DFT results

- MgCd2O3 (magnesium cadmium oxide) in P-3m1, p-type conduction: HSE06+SOC maximum PF/τ at 300 K 87 ×10¹⁰ W/(m K² s), maximum PF/τ at 600 K 140 ×10¹⁰ W/(m K² s), maximum PF/τ at 900 K 160 ×10¹⁰ W/(m K² s)
- BeCdSn2P4 (beryllium cadmium tin phosphide) in I-4, mobile electrons: r2SCAN+SOC maximum S²σ/τ at 300 K for abs(S) ≥ 100 μV/K 6.0 ×10¹⁰ W/(m K² s), maximum S²σ/τ at 600 K for abs(S) ≥ 100 μV/K 38 ×10¹⁰ W/(m K² s)
- Ga4Sb3As in I-42m, p-type conduction: r2SCAN+SOC (remark: The undoped crystal's own electrons and holes change the coefficient by 10 μV/K or more up to 10¹⁸ per cm³ at 600 K and up to 10¹⁹ at 900 K, and the second set's often at heavier doping and lower temperature too. Those values, of which some even have their sign reversed, hang on the gap, and on giving electrons and holes the same relaxation time. r2SCAN usually makes a gap too narrow. HSE06 gives these bands a gap of 0.73 eV) maximum PF/τ at 300 K 4.7 ×10¹⁰ W/(m K² s), maximum PF/τ at 600 K 18 ×10¹⁰ W/(m K² s), maximum PF/τ at 900 K 38 ×10¹⁰ W/(m K² s)
- Hg4Te3S in P-4m2, p-type conduction: r2SCAN+SOC (remark: The undoped crystal's own electrons and holes change the coefficient by 10 μV/K or more up to 10¹⁹ per cm³ at 300 K, up to 10²⁰ at 600 K and up to 10²⁰ at 900 K, and the second set's often at heavier doping and lower temperature too. Those values, of which some even have their sign reversed, hang on the gap, and on giving electrons and holes the same relaxation time. r2SCAN usually makes a gap too narrow. HSE06 gives these bands a gap of 0.02 eV) maximum S²σ/τ at 900 K for abs(S) ≥ 100 μV/K 20 ×10¹⁰ W/(m K² s)
- TaSbF10 in P-1, p-type conduction: r2SCAN+SOC (remark: The holes are so heavy that they may hop rather than move in bands, which the calculation assumes) maximum PF/τ at 300 K 3.9 ×10¹⁰ W/(m K² s), maximum PF/τ at 600 K 5.4 ×10¹⁰ W/(m K² s), maximum PF/τ at 900 K 5.6 ×10¹⁰ W/(m K² s)
- Ag2HgSiSe4 in I-42m, mobile electrons: HSE06+SOC maximum PF/τ at 300 K 1.4 ×10¹⁰ W/(m K² s), maximum PF/τ at 600 K 3.9 ×10¹⁰ W/(m K² s), maximum PF/τ at 900 K 11 ×10¹⁰ W/(m K² s)
- Y4Te3Se4 in C2/m, holes: HSE06+SOC maximum PF/τ at 300 K 16 ×10¹⁰ W/(m K² s), maximum PF/τ at 600 K 25 ×10¹⁰ W/(m K² s), maximum PF/τ at 900 K 26 ×10¹⁰ W/(m K² s)
- Ba2WS5 (barium tungsten sulfide) in I4mm, mobile electrons: HSE06+SOC maximum PF/τ at 300 K 4.8 ×10¹⁰ W/(m K² s), maximum PF/τ at 600 K 13 ×10¹⁰ W/(m K² s), maximum PF/τ at 900 K 21 ×10¹⁰ W/(m K² s)
- AlGeO3 in P-31m, p-type conduction: r2SCAN+SOC maximum S²σ/τ at 300 K for abs(S) ≥ 100 μV/K 5.5 ×10¹⁰ W/(m K² s)
- In3GaP4 in P-43m, electrons: r2SCAN+SOC maximum S²σ/τ at 300 K for abs(S) ≥ 100 μV/K 1.2 ×10¹⁰ W/(m K² s), maximum S²σ/τ at 600 K for abs(S) ≥ 100 μV/K 6.6 ×10¹⁰ W/(m K² s), maximum S²σ/τ at 900 K for abs(S) ≥ 100 μV/K 19 ×10¹⁰ W/(m K² s)
- CaMg2P2 (calcium magnesium phosphide) in P-3m1, p-type conduction: HSE06+SOC maximum PF/τ at 300 K 8.2 ×10¹⁰ W/(m K² s), maximum PF/τ at 600 K 27 ×10¹⁰ W/(m K² s), maximum PF/τ at 900 K 50 ×10¹⁰ W/(m K² s)
- KB3H8 in P21/m, holes: r2SCAN+SOC maximum PF/τ at 300 K 14 ×10¹⁰ W/(m K² s), maximum PF/τ at 600 K 25 ×10¹⁰ W/(m K² s), maximum PF/τ at 900 K 28 ×10¹⁰ W/(m K² s)
- HgAsP in P3m1, mobile electrons: HSE06+SOC maximum PF/τ at 300 K 13 ×10¹⁰ W/(m K² s), maximum PF/τ at 600 K 49 ×10¹⁰ W/(m K² s), maximum PF/τ at 900 K 97 ×10¹⁰ W/(m K² s)
- C5A3 (Ca5Al6O14), p-type conduction: HSE06+SOC (remark: The holes are so heavy that they may hop rather than move in bands, which the calculation assumes) maximum PF/τ at 300 K 4.2 ×10¹⁰ W/(m K² s), maximum PF/τ at 600 K 4.9 ×10¹⁰ W/(m K² s), maximum PF/τ at 900 K 5.0 ×10¹⁰ W/(m K² s)
- matlockite-type PrOCl, mobile electrons: HSE06 maximum PF/τ at 300 K 3.0 ×10¹⁰ W/(m K² s), maximum PF/τ at 600 K 17 ×10¹⁰ W/(m K² s), maximum PF/τ at 900 K 40 ×10¹⁰ W/(m K² s)
- BaAgSeF in P4/nmm, holes: r2SCAN+SOC maximum PF/τ at 300 K 6.4 ×10¹⁰ W/(m K² s), maximum PF/τ at 600 K 18 ×10¹⁰ W/(m K² s), maximum PF/τ at 900 K 28 ×10¹⁰ W/(m K² s)
- RhSnSbO6 in P42nm, mobile electrons: r2SCAN+SOC maximum S²σ/τ at 300 K for abs(S) ≥ 100 μV/K 5.7 ×10¹⁰ W/(m K² s), maximum S²σ/τ at 600 K for abs(S) ≥ 100 μV/K 24 ×10¹⁰ W/(m K² s)
- NaAuTe (sodium gold telluride) in P63/mmc, mobile electrons: r2SCAN+SOC (remark: The undoped crystal's own electrons and holes change the coefficient by 10 μV/K or more up to 10¹⁹ per cm³ at 300 K, up to 10²⁰ at 600 K and up to 10²⁰ at 900 K, and the second set's often at heavier doping and lower temperature too. Those values hang on the overlap, and on giving electrons and holes the same relaxation time. r2SCAN can close a real gap) maximum PF/τ at 300 K 4.0 ×10¹⁰ W/(m K² s), maximum PF/τ at 600 K 9.0 ×10¹⁰ W/(m K² s), maximum PF/τ at 900 K 13 ×10¹⁰ W/(m K² s)
- BaYAgS3 (barium yttrium silver sulfide) in Cmcm, p-type conduction: HSE06+SOC maximum PF/τ at 300 K 8.6 ×10¹⁰ W/(m K² s), maximum PF/τ at 600 K 24 ×10¹⁰ W/(m K² s), maximum PF/τ at 900 K 37 ×10¹⁰ W/(m K² s)
- Ba2Cu2O5 (barium copper oxide) in Pna21, mobile electrons: HSE06+SOC (remark: The electrons are so heavy that they may hop rather than move in bands, which the calculation assumes) maximum PF/τ at 300 K 8.4 ×10¹⁰ W/(m K² s), maximum PF/τ at 600 K 12 ×10¹⁰ W/(m K² s), maximum PF/τ at 900 K 15 ×10¹⁰ W/(m K² s)
- BiInSe2 (bismuth indium selenide) in R3m, mobile electrons: HSE06+SOC maximum PF/τ at 300 K 9.5 ×10¹⁰ W/(m K² s), maximum PF/τ at 600 K 33 ×10¹⁰ W/(m K² s), maximum PF/τ at 900 K 62 ×10¹⁰ W/(m K² s)
- Ba3AsN in P63/mmc, p-type conduction: HSE06+SOC maximum S²σ/τ at 300 K for abs(S) ≥ 100 μV/K 2.5 ×10¹⁰ W/(m K² s), maximum S²σ/τ at 600 K for abs(S) ≥ 100 μV/K 11 ×10¹⁰ W/(m K² s)
- BiInWO6 (bismuth indium tungsten oxide) in P-31c, p-type conduction: r2SCAN+SOC maximum PF/τ at 300 K 5.5 ×10¹⁰ W/(m K² s), maximum PF/τ at 600 K 14 ×10¹⁰ W/(m K² s), maximum PF/τ at 900 K 22 ×10¹⁰ W/(m K² s)
- Ba2GeP2 in P21/c, mobile electrons: HSE06+SOC maximum PF/τ at 300 K 10 ×10¹⁰ W/(m K² s), maximum PF/τ at 600 K 22 ×10¹⁰ W/(m K² s), maximum PF/τ at 900 K 31 ×10¹⁰ W/(m K² s)
- TlTbSe2 (thallium terbium selenide) in R-3m, mobile electrons: HSE06 maximum PF/τ at 300 K 28 ×10¹⁰ W/(m K² s), maximum PF/τ at 600 K 68 ×10¹⁰ W/(m K² s), maximum PF/τ at 900 K 110 ×10¹⁰ W/(m K² s)
- MoSeS in P-3m1, p-type conduction: r2SCAN+SOC (remark: The undoped crystal's own electrons and holes change the coefficient by 10 μV/K or more up to 10¹⁹ per cm³ at 900 K, and the second set's often at heavier doping and lower temperature too. Those values hang on the gap, and on giving electrons and holes the same relaxation time. r2SCAN usually makes a gap too narrow. HSE06 gives these bands a gap of 1.26 eV) maximum PF/τ at 300 K 4.1 ×10¹⁰ W/(m K² s), maximum PF/τ at 600 K 9.1 ×10¹⁰ W/(m K² s), maximum PF/τ at 900 K 14 ×10¹⁰ W/(m K² s)
- Na3ScF6 (sodium scandium fluoride) in P21/c, mobile electrons: r2SCAN+SOC (remark: The electrons are so heavy that they may hop rather than move in bands, which the calculation assumes) maximum PF/τ at 300 K 0.99 ×10¹⁰ W/(m K² s), maximum PF/τ at 600 K 1.0 ×10¹⁰ W/(m K² s), maximum PF/τ at 900 K 1.6 ×10¹⁰ W/(m K² s)
- Li2SiO3 in Cmc21, electrons: r2SCAN+SOC maximum PF/τ at 300 K 3.1 ×10¹⁰ W/(m K² s), maximum PF/τ at 600 K 8.6 ×10¹⁰ W/(m K² s), maximum PF/τ at 900 K 16 ×10¹⁰ W/(m K² s)
- Ag2InGaTe4 (silver indium gallium telluride) in I-4, p-type conduction: HSE06+SOC maximum PF/τ at 300 K 5.3 ×10¹⁰ W/(m K² s), maximum PF/τ at 600 K 16 ×10¹⁰ W/(m K² s), maximum PF/τ at 900 K 30 ×10¹⁰ W/(m K² s)
- CdBe2Se3 in Fdd2, holes: r2SCAN+SOC maximum PF/τ at 300 K 6.6 ×10¹⁰ W/(m K² s), maximum PF/τ at 600 K 17 ×10¹⁰ W/(m K² s), maximum PF/τ at 900 K 26 ×10¹⁰ W/(m K² s)
- Tb2SnS5 (terbium tin sulfide) in Pbam, mobile electrons: r2SCAN+SOC (remark: The undoped crystal's own electrons and holes change the coefficient by 10 μV/K or more up to 10¹⁸ per cm³ at 600 K and up to 10¹⁹ at 900 K, and the second set's often at heavier doping and lower temperature too. Those values hang on the gap, and on giving electrons and holes the same relaxation time. r2SCAN usually makes a gap too narrow. In the DFT code and without spin-orbit coupling, HSE06 gives these bands a gap of 0.93 eV) maximum PF/τ at 300 K 3.1 ×10¹⁰ W/(m K² s), maximum PF/τ at 600 K 11 ×10¹⁰ W/(m K² s), maximum PF/τ at 900 K 21 ×10¹⁰ W/(m K² s)
- NaHF2 in I4/mcm, p-type conduction: HSE06+SOC maximum PF/τ at 300 K 58 ×10¹⁰ W/(m K² s), maximum PF/τ at 600 K 88 ×10¹⁰ W/(m K² s), maximum PF/τ at 900 K 97 ×10¹⁰ W/(m K² s)